Calculated properties

MnV2B4 (Immm), on the lattice of MnFe2B4 by DFT (LDA) => calculated band gap 0.00 eV
GaNi3 (I4/mmm, No. 139), uniaxially strained by -1.5% along [110] by PET-MAD-S 1.6 (machine-learned potential) => strain energy 1.565 meV/atom, uniaxial stress (tension positive) -2.948 GPa
Pd2NpSi2 (I4/mmm, No. 139), biaxial ε∥ = +3.6%, (110) plane by DFT-PBEsol (remark: not the ground state; doubtful: the result may have an error that comes from the set-up or the analysis) => maximum site-projected spin moment 3.438 μ_B
Ba4Mg4AsP3O2 (Amm2), -4.5% biaxial strain in the (010) plane, other dimensions held by DFT-HSE06 (remark: doubtful: two programs disagree under PBEsol) => strain energy 43.03 meV/atom
GaRu2ErC (Cmcm, No. 63) by DFT-HSE06 => net magnetization 0.77 Bohr magnetons per atom
pyrite-type GeN2 (Pa-3), +1% biaxial strain in the (001) plane by DFT-r2SCAN => calculated band gap 2.72 eV
dipotassium oxide (R-3m, No. 166) by MACE-MPA-0+D3(BJ) (machine-learned potential) => C44 6.51 GPa, ν (Hill average) 0.381, vL (polycrystal) 3.667 km s⁻¹, polycrystalline transverse sound velocity 1.609 km s⁻¹, ΘD (elastic) 192.2 K
C18H10Cl2N2O4 (P21/c), at 6 GPa by vdW-DF-cx => calculated band gap 0.00 eV
Ga6P2AsSb3 (P3m1, No. 156), biaxial ε∥ = -1%, (0001) plane by DFT-r2SCAN => unit-cell parameter a 4.086 Å, lattice parameter c 20.33 Å, mass density 5.200 g/cm^3, mean nearest-neighbor separation 2.462 Å, shortest Ga–X distance (X in the first shell) 2.352 Å, maximum first-shell bond length around gallium 2.657 Å
Cd3Hg2SSe4 (R3m) by MACE-MPA-0 (machine-learned potential) => bulk modulus B0 40 GPa
Ba2KRbSb2 (P-6m2, No. 187) by DFT-HSE06 (remark: doubtful: it includes the strain energy of another functional's geometry) => formation energy -0.92 eV per atom
Ir3Ti5 (Im-3m, No. 229) by PET-OMat-S (machine-learned potential) => vL (polycrystal) 5.061 km s⁻¹, polycrystalline transverse sound velocity 2.545 km s⁻¹, ΘD (elastic) 342.7 K
Fe3NbTaCa (I4/mmm, No. 139), lattice fixed to that of CaTaNbRu3 by DFT-PBEsol (remark: doubtful) => mean nearest-neighbor separation 2.670 Å, average first-shell bond length around the Fe site 2.739 Å
AlGa3In4As8 (P-4m2, No. 115) by TASK => photon energy at which the absorption coefficient reaches 10 μm⁻¹ 2.345 eV, extinction coefficient k at 193 nm 2.357
SnGeO3 (Cmcm, No. 63) by DFT-HSE06 => calculated minimum direct energy gap 1.119 eV
NiFe2 (Immm, No. 71) by v2-sregTM => DOS within ~0.2 eV of EF 0.731 states/eV per atom, mean magnitude of the group velocity on the Fermi surface 3.527 10⁵ m/s, spin polarization near EF -59.97 %, maximum site-projected spin moment 2.611 μ_B
Pd3ZrSr2Sb4 (P-4m2, No. 115) by DFT-HSE06 => formation energy -0.94 eV per atom
WNbSeTe3 (P3m1) by vdW-DF-cx => V/N 24.5 Å3/atom
Co2Fe3 (C2/c, No. 15) by DFT-r2SCAN (remark: doubtful: a missing or small moment may come from starting with too little spin, or none) => formation energy 0.59 eV per atom
AuFe8 (Immm, No. 71), AFM stacking of FM (001) layers by DFT (LDA) (remark: doubtful: it includes the strain energy of another functional's geometry) => energy difference E − E(FM start) -39.44 meV per Fe atom
AlRuHf4C2 (P-6m2, No. 187) by DFT-r2SCAN => mass density 11.40 g/cm^3, mean nearest-neighbor separation 2.414 Å, unit-cell parameter a 3.224 Å, average nearest-neighbor distance at the 3-coordinate Hf site 2.274 Å
Zn4CsAs3 (P4/mmm, No. 123) by DFT-HSE06 => formation energy -0.41 eV per atom
RbNaPo (P4/nmm) by mBEEF => median of the optical transition energies 4.845 eV
GaCsTe2 (Ama2, No. 40) by WC => orientationally averaged effective hole mass (harmonic average) 0.994 m0